Q: What does LAK on r2SCAN geometries give for a Zn atom (with a share of the trapped electrons; neighbours O at 2.00, 2.11 and 2.12 Å; nearest metal Zn at 2.53 Å; 1.54 Å from the defect) at an O vacancy holding one H (charge -1; as H on metal; the missing O was bonded to 3 In and 1 Zn; nearest metals Zn at 1.5 Å, Zn at 1.7 Å, Zn at 1.8 Å, Zn at 2.4 Å and Zn at 3.2 Å) in amorphous form of InGaZnO$_{4}$ (remark: such values missed their lab check; a learned potential made the glass; metals trap two of the electrons, and in HSE06 such forms are almost never as stable as charge +1; includes a lasting rearrangement of the glass)?
A: The ⁶⁷Zn NMR quadrupolar coupling parameter C_Q is -14.7 MHz and the EFG asymmetry parameter η is 0.54.